Computed values

formula; space group; functional; result
Sc2Rh5ZnSi2; P4/mbm; DFT-r2SCAN; "mean Bader charge (Sc) 1.67 e; mean Bader charge (Rh) -1.04 e; mean Bader charge (Zn) 0.28 e; mean Bader charge (Si) 0.78 e"
YIn₂ intermetallic; P6/mmm; DFT-r2SCAN; "mean Bader charge (Y) 1.40 e; mean Bader charge (In) -0.70 e"
Ca₂ZnBiSb (calcium zinc bismuth antimonide); Cmc2₁; r2SCAN+rVV10; "mean Bader charge (Ca) 1.39 e; mean Bader charge (Zn) 0.12 e; mean Bader charge (Bi) -1.40 e; mean Bader charge (Sb) -1.52 e"
Fe₂Cr₃O₁₂ (iron chromium oxide); P-1; r2SCAN+U; "mean Bader charge (Fe) 2.01 e; mean Bader charge (Cr) 2.22 e; mean Bader charge (O) -0.89 e"
Gd₆Zn₂₃ intermetallic; Fm-3m; DFT-r2SCAN; "mean Bader charge (Gd) 1.27 e; mean Bader charge (Zn) -0.33 e"
Y₄PI₅; C2/m; r2SCAN+rVV10; "mean Bader charge (Y) 1.62 e; mean Bader charge (P) -2.50 e; mean Bader charge (I) -0.79 e"
VPdGa₂ intermetallic; P4/mmm; DFT-r2SCAN; "mean Bader charge (V) 0.65 e; mean Bader charge (Pd) -0.52 e; mean Bader charge (Ga) -0.07 e"
P₄O₆S; P2₁/c; r2SCAN+rVV10; "mean Bader charge (P) 2.61 e; mean Bader charge (O) -1.57 e; mean Bader charge (S) -1.02 e"
Y2PdAl; P4/mmm; DFT-r2SCAN; "mean Bader charge (Y) 1.52 e; mean Bader charge (Pd) -1.73 e; mean Bader charge (Al) -1.30 e"
C9H10O4; P-1; r2SCAN+rVV10; "mean Bader charge (C) 0.40 e; mean Bader charge (H) 0.12 e; mean Bader charge (O) -1.20 e"
MgPd₃H (magnesium palladium hydride); Pm-3m; DFT-r2SCAN; "mean Bader charge (Mg) 1.61 e; mean Bader charge (Pd) -0.51 e; mean Bader charge (H) -0.09 e"
EuI₃O₉; P2₁/c; DFT-r2SCAN; "mean Bader charge (Eu) 2.23 e; mean Bader charge (I) 2.72 e; mean Bader charge (O) -1.15 e"
PdPt₅Zn₆ intermetallic; P2/m; DFT-r2SCAN; "mean Bader charge (Pd) -0.34 e; mean Bader charge (Pt) -0.70 e; mean Bader charge (Zn) 0.64 e"
Sr₈Sn₂Ge (strontium tin germanide); C2/m; DFT-r2SCAN; "mean Bader charge (Sr) 1.02 e; mean Bader charge (Sn) -2.69 e; mean Bader charge (Ge) -2.79 e"
C20H15NS; P21; r2SCAN+rVV10; "mean Bader charge (C) -0.01 e; mean Bader charge (H) 0.09 e; mean Bader charge (N) -1.32 e; mean Bader charge (S) 0.22 e"
BaAu₄In₂ intermetallic; I4/mcm; DFT-r2SCAN; "mean Bader charge (Ba) 1.33 e; mean Bader charge (Au) -0.65 e; mean Bader charge (In) 0.64 e"